Computed values

Formula  Case  Functional  Remark  Result
surface reaction AlH(N(CH3)2)(ads) → AlH(ads) + N(CH3)2(ads) on Ni2Al3(10-11) with Al termination  -  rev-vdW-DF2  this method missed its lab check  activation barrier from the adsorbed reactant 0.67 eV
surface reaction SiClF_ads → SiCl_ads + F_ads on CoSi2(110), Co/Si termination  -  rev-vdW-DF2  this method missed its lab check  activation barrier from the adsorbed reactant 0.65 eV
the reaction CH3OH* → CH2OH* + H* on Ir(211) precovered with 12.8 F per nm²  1.09 nm² cell  RPBE//rev-vdW-DF2  -  activation barrier from the adsorbed reactant 0.90 eV; reverse activation barrier from the separately adsorbed products 0.35 eV; energy of the transition state less that on the clean surface, both relative to the gas -0.42 eV
surface reaction SiH(CH3)3(ads) → SiH(CH3)2(ads) + CH3(ads) on (CH3)3CN-covered Mo(110) (2.9 (CH3)3CN per nm²)  simulation cell of 1.75 nm² in the surface plane  RPBE//rev-vdW-DF2  only an estimate, as no saddle converged; the reactant is unbound in this method, so this means little  activation barrier from the adsorbed reactant 2.35 eV
N₂H₄* → 2 NH₂* on Cl-precovered Rh(211) (5.6 Cl/nm²)  1.07 nm² cell  optB88-vdW//rev-vdW-DF2  the same calculation in rev-vdW-DF2 missed its lab check on clean surfaces' barriers  activation barrier from the adsorbed reactant 0.78 eV; reverse activation barrier from the separately adsorbed products 1.57 eV; energy of the transition state less that on the clean surface, both relative to the gas 0.30 eV
elementary step SiH3Cl* → SiH3* + Cl* on the Co/Si-terminated CoSi(100) surface precovered by 0.6 iPr-dad nm⁻²  1.56 nm² cell, iPr-dad: 1,4-diisopropyl-1,4-diazabutadiene  r2SCAN+rVV10//rev-vdW-DF2  the same calculation in rev-vdW-DF2 missed its lab check on clean surfaces' barriers; it may split as it lands; the slab's lower magnetic state isn't used  activation barrier from the adsorbed reactant 0.34 eV
reaction Ti(CH3CH(CH3)O)(CH3C(CH3)O)* → Ti(CH3CH(CH3)O)* + CH3C(CH3)O* on Si/Ti-terminated Ti5Si3(0001)  -  optB88-vdW//rev-vdW-DF2  the same calculation in rev-vdW-DF2 missed its lab check; the program warned about an electronic state; the saddle has no imaginary mode on a rigid slab  activation barrier from the adsorbed reactant 0.52 eV
reaction TiCp2* → Ti(Cp)* + (Cp)* on Si/Ti-terminated C54-TiSi2(131) (axes a < b < c)  -  optB88-vdW//rev-vdW-DF2  the same calculation in rev-vdW-DF2 missed its lab check; an adsorbate's ring lies on the surface, and has nearly left its metal  activation barrier from the adsorbed reactant 0.69 eV
SiI3CH3* → CH3* + SiI3* on the Si-terminated (10-11) surface of hexagonal MoSi2  -  optB88-vdW//rev-vdW-DF2  the same calculation in rev-vdW-DF2 missed its lab check  activation barrier from the adsorbed reactant 1.60 eV; energy of the transition state relative to the gas-phase reactant 0.76 eV
elementary step CNH* + * → CN* + H* on NiAl(100) with Al termination  -  RPBE//rev-vdW-DF2  -  activation barrier from the adsorbed reactant 1.56 eV
reaction Al(CH3)2Cl* → Al(CH3)Cl* + CH3* on Al-terminated θ-CuAl2(001) precovered with 3.8 (Cp) per nm²  simulation cell of 1.83 nm² in the surface plane  rev-vdW-DF2  this method missed its lab check on clean surfaces' barriers; the surface itself rearranges; an adsorbed state may be short-lived; the barrier may be far too high, as the path may not begin at the reactant's lowest pose; the layer rearranges into a higher form than its reference, and a lower one may exist; the search may have missed a lower arrangement of the layer  activation barrier from the adsorbed reactant 1.56 eV
cleavage of CH2CHCH* into CHCHCH* and H* on Al/Cu-terminated η2-CuAl(001) (setting with b shortest and a longest)  -  RPBE//rev-vdW-DF2  -  activation barrier from the adsorbed reactant 1.19 eV